DFT results

## Y$_2$Zr (No. 139)
r2SCAN results
resistivity–mean free path product along the worst axis: 28.8 ×10⁻¹⁶ Ω m²

## Y$_2$Au$_5$Zn$_3$ (No. 36)
r2SCAN results
resistivity–mean free path product along the worst axis: 44.9 ×10⁻¹⁶ Ω m²

## monoclinic V6C5 (C2/m)
r2SCAN results
resistivity–mean free path product along the worst axis: 15.6 ×10⁻¹⁶ Ω m²

## Hf3Rh (P4/mmm)
r2SCAN results
resistivity–mean free path product along the worst axis: 12.0 ×10⁻¹⁶ Ω m²

## Ag$_3$Au$_4$Sn$_2$ (No. 2)
r2SCAN results
resistivity–mean free path product along the worst axis: 17.0 ×10⁻¹⁶ Ω m²

## Ni$_2$SiP (No. 14)
r2SCAN results
resistivity–mean free path product along the worst axis: 12.6 ×10⁻¹⁶ Ω m²

## Y$_5$Pd$_2$In$_4$ (No. 55)
r2SCAN results
resistivity–mean free path product along the worst axis: 47.0 ×10⁻¹⁶ Ω m²

## ThSc$_3$Ru$_4$ (No. 166)
r2SCAN results
resistivity–mean free path product along the worst axis: 17.5 ×10⁻¹⁶ Ω m²